Q: What does TASK give for the O interstitial near the interfaces of a HfO2/SiO2/Si(110) gate stack (1.1 Å into the amorphous HfO2 from interface 3, the second interface of SiO2 with HfO2, bonded to 3 Hf + 1 O at charge 0, bonded to 2 Hf at charge -2) (remark: one site in one model; shallow levels aren't counted; its depth differs with its charge)?
A: The stable charge q for E_V ≤ E_F ≤ E_C of Si is -2 e.

Q: What does HISS give for an O vacancy with Mg in place of Hf beside it near the interface of amorphous HfO2 on amorphous SiO2 (0.3 Å into the a-HfO2 from interface 1) (remark: one site in one model; a lower structure may be missing; a hybrid's energy for a metal is a doubtful reference; not checked against measurements)?
A: The passivation reaction energy (negative if exothermic) exchanging atoms with hcp Mg and hcp Hf (Fermi level at mid-gap of amorphous HfO2) is 1.70 eV.

Q: What does r2SCAN meta-GGA give for Cd(Ce) in ceria (CeO2) (remark: this charge state isn't settled)?
A: The Cd local moment for q = +3 (PAW sphere) is 0.05 μB and the Cd local moment for q = +1 (PAW sphere) is 0.00 μB.

Q: What does RPBE on r²SCAN geometries give for potassium diffusion by exchange with a vacancy in Al1 C1 Ta2 (P63/mmc, hexagonal) (occupying the Al lattice site, associated with a missing Al atom) (remark: not checked against measurements; a lower resting form in this method isn't counted)?
A: The solute–vacancy binding enthalpy at 0 K (positive when the pair is bound) is 0.45 eV.

Task: estimate the PBE0-D3(BJ) on r²SCAN+rVV10 geometries result for the reaction Si-O + CH3OH → Si-OCH3 + H-O of one molecule with one Si-O bond in organosilicate glass (SiCOH) with one methyl group to three Si (modelled as Si30C10O55H30) (at one 1.63 Å bond picked for a low transition state, with the attacked Si bonded to 4 O, and the leaving O to 2 Si at an angle of 126° to the bond) (remark: not checked against measurements; the glass is a bond-switching model).
Answer: energy of the pre-reaction complex relative to the gas-phase molecule and the bare glass -0.58 eV

Q: What does a mean-field microkinetic model on rev-vdW-DF2 (worse than guessing on published processes) give for thermal ALD of Mo on Mo(111) using bis(ethylbenzene)molybdenum followed by NH3 (doses: 10 Pa for 2 s then 100 Pa for 10 s, with 5 s purges, PhEt: ethylbenzene) (remark: this model missed its lab check; the precursor already loosens a ligand as it lands; the model has no sink for the precursor's carbon, so any that stays limits growth; saturation is unsure, as dense layers rebuild the surface; no growth of Mo, with solid C favoured; that may be false, as this functional puts deposition too far uphill; a gap in growth may be false, as a full layer can jam in the model)?
A: The net Mo gain per ALD cycle at a substrate temperature of 300 °C is 0.00 atoms/nm² and the net Mo gain per ALD cycle at a substrate temperature of 400 °C is 0.00 atoms/nm².

Q: What does harmonic transition-state theory on rev-vdW-DF2 give for the reaction CH3CH(CH2)CH3* → CH3C(CH2)CH3* + H* on Al/Ru-terminated RuAl(110) (remark: this method missed its lab check on barriers)?
A: The base-10 logarithm of the forward reaction rate constant in s⁻¹ at 200 °C is 13.0, the base-10 logarithm of the forward reaction rate constant in s⁻¹ at 300 °C is 13.0, the base-10 logarithm of the forward reaction rate constant in s⁻¹ at 400 °C is 13.1 and the log10 of the reverse rate constant in s⁻¹ at 300 °C, per site at unit coverages is 8.3.

Task: estimate the LC-ωPBE result for a Ge dangling bond (backed by three Ge) near the interface of GeO2 on Ge(001) (1.5 Å into the Ge from interface 2, total charge 0, reaction: Ge• + H2O → Ge-OH + H) (remark: one path at one site in one model; more than one step, with one saddle converged; not checked against measurements).
Answer: energy barrier from the initial state to the transition state 1.51 eV

Task: estimate the DFT (PBEsol) result for the band of the Si-O stretch of OH bonded to Si (mixed with the bend of OH bonded to Si; motion of the slab's own bonds; the lower in wavenumber of 2 such; 3 modes per cell) at the reacting site before the step Al-O-H* + HfCl4 → Al-O-HfCl3* + HCl (earlier: AlMe3 monomer binds at O-H and loses Me as CH4, then H2O replaces the grafted group's Me with OH, releasing CH4 (twice)) on hydroxylated α-cristobalite SiO2(101) (single silanols, 4.9 OH/nm²) (lateral cell size 1.6 nm²).
Answer: average length of the bonds undergoing the stretching vibration 1.645 angstrom

Q: What does optB88-vdW//rev-vdW-DF2 give for the reaction N2H4* → NH2NH* + H* on Ir(111) precovered with 1.9 (EtCp) per nm² (1.61 nm² cell) (remark: the same calculation in rev-vdW-DF2 missed its lab check on clean surfaces' barriers; the clean surface's cell may differ in width)?
A: The transition-state destabilization relative to the clean surface, both energies referenced to the gas (positive = less stable) is 0.44 eV.

Task: estimate the ωB97M-V without VV10//ωB97X-D3(BJ) result for gaseous P(NH2)(OtBu)2 (name: aminobis(tert-butoxy)phosphine).
Answer: permanent dipole moment 0.55 D

Task: estimate the RPBE result for Al substituting for Ru at the coincidence interface of RuAl(110) with Si-terminated 3C-SiC(111) (1.64 nm² per antisite atom, 13:20 surface unit cells, rotation angle 16.1°, misfit strains of 0.8% and -1.3% taken up by SiC) (remark: the same calculation in r2SCAN missed its lab check; an idealized interface, with no sites tried inside the SiC; includes a transfer of charge that parted faces wouldn't have).
Answer: Rice–Wang ΔW_sep per antisite atom (SiC fracture surface, < 0 embrittling) -0.33 eV

Q: What does DFT (PBEsol) give for a cluster of 2 Ta atoms on a single layer of 1T-PtSe2 (lowest-energy configuration found, surface reaction allowed) (remark: the same calculation in r2SCAN+rVV10 missed its lab check; an atom lies within the surface; it reacts with the surface, and a lower structure may well be missing)?
A: The average adatom–adatom binding energy per atom of the cluster, isolated-adatom reference (positive = attractive) is 0.59 eV.

Q: What does HSE06 on r²SCAN geometries give for Al-doped wurtzite CdSe (P6₃mc) with Al on 2.78% of the Cd sites (4.9×10²⁰ cm⁻³) (non-SOC calculation, ordered array of charge-neutral dopants, undoped r2SCAN+rVV10 cell parameters) (remark: this method missed its lab check)?
A: The calculated energy gap change due to doping, between the band edges of host character is -0.067 eV.

Task: estimate the RPBE-D3//r²SCAN+rVV10 result for octafluorocyclobutane adsorbed on fluorinated rutile SnO2(110), with 4.7 terminal F and 4.7 bridging F per nm² (coverage 0.78 per nm², intact) (remark: not checked against measurements; depends on the slab's thickness).
Answer: adsorption energy E_ads (negative = exothermic) -0.16 eV

Q: What does r²SCAN-D4//ωB97X-D3(BJ) give for gaseous Ru(OH)F4?
A: The energy of the S = 1/2 state relative to the S = 3/2 state is 39.9 kJ mol⁻¹.

Task: estimate the rev-vdW-DF2 result for outward diffusion of H at the Cu(100) surface (the most weakly bound atom of an adsorbed layer of 15.4 H atoms/nm² (9 per cell), with the others left on the surface, from its most stable site up to 2.15 Å deep to that on the surface) (remark: not checked against measurements; a host atom moved far off its site; metastable, as a structure with another adatom moved lies lower; the saddle leads to a state with another adatom moved).
Answer: overall energy barrier without zero-point correction 0.38 eV

Q: What does r²SCAN+rVV10 give for a single W adatom on Al(111) with In in a quarter of its top layer (remark: the adatom is metastable, as it's lower once it enters or rearranges the surface; functionals disagree on its spin; the added element's arrangement is assumed)?
A: The ΔE for adatom–surface atom exchange is -3.227 eV.

Task: estimate the r²SCAN+rVV10 on r²SCAN geometries result for interstitially incorporated La in amorphous ZrSiO4 (q = +2 e, Fermi level in mid-gap, arithmetic mean over the global-minimum sites of the cells) (remark: not checked against measurements; a learned potential made the glass; charge or spin leaves the guest in some cells).
Answer: E_sol (ref. bulk La) -5.28 eV and solution energy (atomic La reference) -9.50 eV

Task: estimate the CCSD(T)//ωB97X-D3(BJ) result for the bimolecular gas-phase exchange ScBr3 + SiH(CH3)3 → ScHBr2 + SiBr(CH3)3 (remark: not checked against measurements).
Answer: Δ_rH(298 K) 117.3 kJ mol⁻¹

Q: What does r²SCAN+rVV10 with HSE06 band edges give for Ni(i) in GaSb-I (under the most favourable growth conditions for the dopant, Δμ_Ni = -0.53 eV relative to the elemental phase) (remark: an unsure finite-size correction; a lower state may be missing; not checked against measurements)?
A: The formation energy (charge -1, Fermi level at VBM) is 3.46 eV and the formation energy (charge -2, Fermi level at VBM) is 4.58 eV.

Task: estimate the PBEsol on HSE06 geometries result for a Sc(Hf)-Ta(Hf) pair in Hf1 O4 Zr1 (Pc, monoclinic) (polar orthorhombic phase, Hf and Zr in alternate (001) planes, charge +1, spin 1/2, about C1 symmetry, nucleus: O with 1 Sc at 2.16 Å, 1 Hf at 2.25 Å and 1 Zr at 2.27 Å, with the most spin).
Answer: isotropic hyperfine interaction with the oxygen-17 nucleus -21.6 MHz, uniaxial hyperfine constant b of the oxygen-17 nucleus (A∥ = a + 2b) -79.2 MHz, ¹⁷O nuclear quadrupole coupling e²Qq/h -8.18 MHz and spin density integrated over the atom's Voronoi cell 0.537 electrons

Q: What does r²SCAN+rVV10 give for t-ZrO2:Ca (P42/nmc) with 6.25% Ca on the cation sublattice and 3.12% charge-compensating V_O on the O sublattice (epitaxial constraint: polar phase (001), biaxial strain -2%, orientation of lowest energy for this phase, 1 SQS, Zr30Ca2O62) (remark: this method missed its lab check; the monoclinic phase is strongly distorted)?
A: The energy relative to the monoclinic film is -38.6 meV per formula unit.

Task: estimate the HSE06 ΔSCF on r²SCAN+rVV10 geometries result for a Si atom (bonded to C and 3 Cl, and to O of the surface) of intact adsorbed SiMeCl3 on am-HfO2 with a surface OH concentration of 6.7 per nm² (surface coverage 0.84 nm⁻²) (remark: not checked against measurements; one small patch, and a learned potential made the glass; at best metastable, as a reacted form is lower; a bond of the surface opens).
Answer: core-level Si 2p3/2 binding-energy shift (relative to Si bonded to C and 3 Cl in gaseous SiMeCl3) -1.91 eV